Computed values

At the r²SCAN+rVV10 level, a Ru atom (bonded to 4 O) of intact adsorbed RuO4 on fluorinated monoclinic HfO$_{2}$(001) with 7.6 × 10¹⁴ bridging F atoms/cm² (θ = 0.95 nm⁻²) (remark: one of several forms of this termination; the surface is metastable, as it has a lower form) shows a shortest bond length Ru-O of 1.67 Å, a longest bond length Ru-O of 1.71 Å and a height above the adsorbate-free surface's top heavy atom of 2.3 Å.
According to r²SCAN+rVV10, a Ru atom (bonded to 4 O) of intact adsorbed RuO4 on Si$_{0.5}$Ge$_{0.5}$(100) with Si–OH and Ge–H on every dimer, alternating sides along the dimer row (θ = 0.82 nm⁻²) (remark: one random arrangement of the alloy; at best metastable, as a reacted form is lower; a bond of the surface opens) has a shortest bond length Ru-O of 1.67 Å, a longest bond length Ru-O of 1.91 Å and a height above the adsorbate-free surface's top heavy atom of 1.9 Å.